## Zr4N (space group Cmmm)
PBEsol results
remark: without LO-TO splitting
highest zone-center phonon: 525 cm-1

## MoTi₂C₂Si (space group #156)
PBEsol results
remark: without LO-TO splitting
highest zone-center phonon: 691 cm-1

## GaInSc₂N₄ (space group #10)
r²SCAN results
remark: without LO-TO splitting
highest zone-center phonon: 667 cm-1

## HgCdSeTe (space group #6)
MACE-MPA-0 (machine-learned potential) results
remark: without LO-TO splitting
highest zone-center phonon: 160 cm-1

## Ga₃Ag₃S₃Te₂Se (space group #157)
rVV10 results
remark: without LO-TO splitting
highest zone-center phonon: 282 cm-1

## PbBrI (space group #166), +2% biaxial strain in the (0001) plane, other dimensions held
rVV10 results
remark: without LO-TO splitting
highest zone-center phonon: 123 cm-1

## AlY₂N₃ (space group #71), +2.4% biaxial strain in the (010) plane
r2SCAN+D3(BJ)-ATM results
remark: without LO-TO splitting
highest zone-center phonon: 563 cm-1

## MoRh2 (space group Immm)
PBEsol results
remark: without LO-TO splitting
highest zone-center phonon: 214 cm-1

## Sc4Au3In (space group R-3m), +1% biaxial strain in the (10-10) plane
PBEsol results
remark: without LO-TO splitting
highest zone-center phonon: 222 cm-1

## SrYAl4 (space group F-43m), +1% biaxial strain in the (110) plane, other dimensions held
r²SCAN results
remark: without LO-TO splitting
highest zone-center phonon: 333 cm-1

## AlGa₃N₂Sb₂ (space group #156)
PBEsol results
remark: doubtful: it relaxed to a cell whose proportions differ from the given one's by over 8%; without LO-TO splitting
highest zone-center phonon: 674 cm-1

## TlRbGe₂Cl₆ (space group #146)
HSE06 results
remark: without LO-TO splitting
highest zone-center phonon: 311 cm-1

## InSc₂Y₃N₆ (space group #12), +1.2% uniaxial strain along [010]
PBEsol results
remark: without LO-TO splitting
highest zone-center phonon: 594 cm-1

## PbLiNa₂ (space group #216)
PET-OMAD-S (machine-learned potential) results
remark: without LO-TO splitting
highest zone-center phonon: 216 cm-1

## ZnPbMgSe₃ (space group #156), on the lattice of MgHgZnSe3
PBEsol results
remark: without LO-TO splitting
highest zone-center phonon: 320 cm-1

## SrBaRb₂Sb₂ (space group #115)
HSE06 results
remark: without LO-TO splitting
highest zone-center phonon: 110 cm-1

## AlZn₂ (space group #12), on the lattice of Au2Al
PBEsol results
remark: without LO-TO splitting
highest zone-center phonon: 239 cm-1

## Ga4AlP4Sb (space group Imm2), -3% biaxial strain in the (001) plane, other dimensions held
MACE-MPA-0 (machine-learned potential) results
remark: without LO-TO splitting
highest zone-center phonon: 453 cm-1

## AgLi₃Br₃I (space group #8)
PET-OMat-S (machine-learned potential) results
remark: without LO-TO splitting
highest zone-center phonon: 320 cm-1

## AlCoSi (space group #11)
LDA results
remark: without LO-TO splitting
highest zone-center phonon: 465 cm-1

## AgHS (space group Aem2), +0.75% biaxial strain in the (100) plane
LDA results
remark: doubtful: it relaxed to a cell whose proportions differ from the given one's by over 8%; without LO-TO splitting
highest zone-center phonon: 2117 cm-1

## SeO₂ (selenium dioxide) (space group #15)
rev-vdW-DF2 results
remark: without LO-TO splitting
highest zone-center phonon: 707 cm-1

## NiPtIrSi₃ (space group #160), on the lattice of CoPtNiSi3
PET-OMat-S (machine-learned potential) results
remark: without LO-TO splitting
highest zone-center phonon: 427 cm-1

## Ba3P2O2Se6 (space group P-3m1), -1.5% biaxial strain in the (0001) plane
r²SCAN results
remark: without LO-TO splitting
highest zone-center phonon: 1078 cm-1

## MnFe2Si (space group Fm-3m)
MACE-MPA-0 (machine-learned potential) results
remark: without LO-TO splitting
highest zone-center phonon: 300 cm-1

## AlSrF₆ (space group #225), +3.6% biaxial strain in the (001) plane, other dimensions held
r²SCAN results
remark: without LO-TO splitting
highest zone-center phonon: 593 cm-1

## BiSbTe₂Br₂ (space group #6)
HSE06+D3 results
remark: without LO-TO splitting
highest zone-center phonon: 183 cm-1

## CuTiHf (space group #107)
PET-MAD-S 1.6 (machine-learned potential) results
remark: without LO-TO splitting
highest zone-center phonon: 237 cm-1

## K3Ga3S3Te2Se (space group P31m), on the lattice of Tl3Ga3S3Te2Se
r2SCAN+D3(BJ) results
remark: doubtful: a control may not isolate what it is meant to, or may not be quite as described; without LO-TO splitting
highest zone-center phonon: 266 cm-1

## IrPd3Zn4 (space group P4/mmm)
MACE-MPA-0 (machine-learned potential) results
remark: without LO-TO splitting
highest zone-center phonon: 189 cm-1

## Ba2Zn2AsSbF2 (space group P4mm), -0.5% uniaxial strain along [100]
PET-MAD-S 1.6 (machine-learned potential) results
remark: without LO-TO splitting
highest zone-center phonon: 257 cm-1

## Ag₂KSbSe₄ (space group #121), -1% biaxial strain in the (100) plane
PBEsol results
remark: without LO-TO splitting
highest zone-center phonon: 241 cm-1